Simulation summary

crystal	symmetry	theory	lowest optical phonon at the zone centre (negative if imaginary) [cm⁻¹]
Ba2Ni3S5	Cmmm	MACE-MPA-0 (machine-learned potential)	-38.48